With r2SCAN, we obtain for MgSiO3 (space group R3c) (at 3 GPa) a volume change of -1.192 %.
With PBEsol, we obtain for GdGeO (space group C2/m) a shear sound speed (polycrystalline) of 2.870 km/s and an elastic-constant Debye temperature T$_D$ of 362.6 K.
With PBEsol, we obtain for cesium potassium iodide (CsK$_2$I$_3$) (space group P$\bar{3}$m1) a lowest zone-center optical phonon frequency (negative if imaginary) of 37.08 1/cm.
With r2SCAN, we obtain for potassium iridium sulfide (KIrS$_2$) (space group R$\bar{3}$m) a calculated density of 5.144 g/cm³, a nearest-neighbor distance averaged over all atoms of 2.541 Å, a unit-cell edge length a of 3.671 Å, a cell length c of 24.52 Å and an average nearest-neighbor distance at the 2-coordinate K site of 2.951 Å.
Calculations on strontium magnesium hydride (SrMg$_2$H$_6$) (space group P$\bar{3}$1m) (-1.5% biaxial strain in the (11-20) plane) with LDA (VWN) yield a theoretical bandgap of 2.54 eV.
Calculations on Rb2MoOBr5 (space group I4mm) (on the lattice of Cs2MoOBr5) with HSE06 yield a theoretical bandgap of 2.50 eV.
Calculations on BaSrZnAs2 (space group Cmc21) with PBEsol yield a volume per atom of 27.8 Å³/atom.
Calculations on calcium phosphide (Ca$_2$P) (space group R$\bar{3}$m) with HSE06+D3(BJ) yield a volume per atom of 32.8 Å³/atom.
With r2SCAN, we obtain for intermetallic CdPdAu$_6$ (space group I4/mmm) (at 4 GPa) a lowest zone-center optical phonon frequency (negative if imaginary) of 55.45 1/cm.
With WC, we obtain for intermetallic Hf$_2$Mo (space group I4/mmm) (on the lattice of Ti2Mo) an electronic density of states near the Fermi level (within about 0.2 eV) of 1.294 states/eV per atom and a Fermi velocity averaged over the Fermi surface of 3.802 10⁵ m/s.
With HSE06, we obtain for cadmium mercury selenide (Cd$_3$HgSe$_4$) (space group R3m) a unit-cell edge length a of 4.352 Å, a cell length c of 42.60 Å, a calculated density of 6.087 g/cm³ and a nearest-neighbor distance averaged over all atoms of 2.663 Å.
Calculations on Heusler HfPd$_2$Sn (space group Fm$\bar{3}$m) with SevenNet-l3i5 (machine-learned potential) (remark: without LO-TO splitting) yield a highest Γ-point phonon frequency of 148 1/cm.